formula, case, theory, remark, result
"HfCp(NMe2)3 adsorbed on Si(110), with one H on each top Si atom", "coverage 0.80 per nm², intact", r2SCAN+rVV10, -, shortest nonbonded distance from H of the adsorbed species to Si of the substrate surface 2.92 Å; largest Δd(Hf-C) on adsorption -0.034 Å; largest Δd(Hf-N) on adsorption 0.016 Å; largest Δd(C-H) on adsorption 0.014 Å
"SiMe4 adsorbed on bare CoSi2(111), ending in a Si-Co-Si trilayer", "coverage 0.91 per nm², intact", r2SCAN+rVV10, -, shortest nonbonded distance from H of the adsorbed species to Si of the substrate surface 3.13 Å
"SiMe4 adsorbed on dried amorphous SiO2, with strained, exposed Si and 1.4 free OH per nm²", "coverage 0.69 per nm², intact", r2SCAN+rVV10, "one small patch, and a learned potential made the glass; the surface is metastable, as it has a lower form", shortest nonbonded distance from H of the adsorbed species to Si of the substrate surface 2.86 Å